Calculated properties

crystal of SnS with thallium doping of 10^20.1 per cm³, thermally annealed at 275 °C following 700 °C growth at anion share 1 under hydrogen at 10^−2.5 bar by VASP (PBEsol with hybrid band edges) (remark: hydrogen from H2 or its compound with the anion, whichever gives it the lower chemical potential) => log10 hole carrier concentration (cm-3) 20.15, common logarithm of the compensating charge per cubic centimetre 15.8, dopant supersaturation -0.298 eV
GaSb doped to 10^20.25 cm⁻³ with zinc and grown at 700 °C with the anion chemical potential a fraction 1 of the way from the anion-poor to the anion-rich limit by VASP (PBEsol with hybrid band edges) => log10 hole carrier concentration (cm-3) 20.25, acceptor binding energy 0.0107 eV, dopant supersaturation -0.171 eV
boron-doped silicon with a dopant concentration of 10^19.1 cm⁻³, grown at 700 °C under a hydrogen partial pressure of 10^−2.5 bar and subsequently annealed at 400 °C by VASP (PBEsol with hybrid band edges) => log10 hole carrier concentration (cm-3) 19.10, log₁₀ of the solute saturation concentration in cm⁻³ 18.76, dopant supersaturation 0.129 eV
Ge, doped with 10^20 cm⁻³ Ga, grown at 650 °C by VASP (PBEsol with hybrid band edges) => log10 hole carrier concentration (cm-3) 20.00, acceptor binding energy 0.00817 eV, common logarithm of the compensating charge per cubic centimetre 12.17
4H-SiC, doped with 10^20.4 cm⁻³ Al, grown at 1750 °C with anion share 0.8 by VASP (PBEsol with hybrid band edges) => log10 hole carrier concentration (cm-3) 17.55, log₁₀ of the solute saturation concentration in cm⁻³ 19.69, dopant supersaturation 0.450 eV
crystal of GaAs with zinc doping of 10^18.3 per cm³, thermally annealed at 475 °C following 550 °C growth at anion share 0.6 under hydrogen at 10^−1 bar by VASP (PBEsol with hybrid band edges) => log10 hole carrier concentration (cm-3) 18.30, common logarithm of the compensating charge per cubic centimetre 13.64, dopant supersaturation -0.395 eV
WSe$_{2}$ doped to 10^18 cm⁻³ with tantalum and grown at 600 °C with the anion chemical potential a fraction 0.7 of the way from the anion-poor to the anion-rich limit by VASP (PBEsol with hybrid band edges) => log10 hole carrier concentration (cm-3) 17.27, dopant supersaturation -0.804 eV
ZnTe, doped with 10^19.8 cm⁻³ P, grown at 575 °C with anion share 0.4 by VASP (PBEsol with hybrid band edges) => log10 hole carrier concentration (cm-3) 19.79, acceptor binding energy 0.0447 eV, common logarithm of the compensating charge per cubic centimetre 18.23, dopant supersaturation 0.637 eV
ZnTe doped to 10^20.7 cm⁻³ with lithium and grown at 1000 °C with the anion chemical potential a fraction 0.98 of the way from the anion-poor to the anion-rich limit by VASP (PBEsol) => log10 hole carrier concentration (cm-3) 20.35, common logarithm of the compensating charge per cubic centimetre 19.48, dopant supersaturation -0.0762 eV
GaAs doped to 10^19.5 cm⁻³ with beryllium and grown at 900 °C with the anion chemical potential a fraction 0.4 of the way from the anion-poor to the anion-rich limit by VASP (PBEsol with hybrid band edges) => log10 hole carrier concentration (cm-3) 19.50, common logarithm of the compensating charge per cubic centimetre 16.33, dopant supersaturation -0.250 eV
crystal of GaSe with cadmium doping of 10^17.7 per cm³, thermally annealed at 575 °C following 900 °C growth at anion share 1 under hydrogen at 10^−2 bar by VASP (PBEsol with hybrid band edges) => log10 hole carrier concentration (cm-3) 16.43, acceptor binding energy 0.177 eV, log₁₀ of the solute saturation concentration in cm⁻³ 17.95, dopant supersaturation -0.107 eV
solid solution of 10 mol% SnSe in SnS, Na-doped at a level of 10^18.5 cm⁻³, after growth at 300 °C with anion share 0.85 by VASP (PBEsol with hybrid band edges) => log10 hole carrier concentration (cm-3) 18.51, log₁₀ of the solute saturation concentration in cm⁻³ 19.60, dopant supersaturation -0.264 eV
MoS$_{2}$ doped to 10^18.35 cm⁻³ with arsenic and grown at 1000 °C with the anion chemical potential a fraction 1 of the way from the anion-poor to the anion-rich limit by HSE06 defect energies with mass action => log10 hole carrier concentration (cm-3) 17.43, dopant supersaturation 0.796 eV
solid solution of 10 mol% CuI in CuBr, Li-doped at a level of 10^17.9 cm⁻³, after growth at 200 °C with anion share 0.95 by HSE (33% exact exchange) defect energies with mass action => log10 hole carrier concentration (cm-3) 18.98, common logarithm of the compensating charge per cubic centimetre 12.05, log₁₀ of the solute saturation concentration in cm⁻³ 21.49, dopant supersaturation -0.337 eV
solid solution of 20 mol% CuBr in CuI, Na-doped at a level of 10^16.5 cm⁻³, after growth at 350 °C with anion share 0.81 by VASP (PBEsol with hybrid band edges) => log10 hole carrier concentration (cm-3) 18.93, common logarithm of the compensating charge per cubic centimetre 18.41
solid solution of 8 mol% MgTe in CdTe, Li-doped at a level of 10^17 cm⁻³, after growth at 750 °C with anion share 1 by VASP (PBEsol) => log10 hole carrier concentration (cm-3) 17.83, acceptor binding energy 0.0624 eV, dopant supersaturation -0.924 eV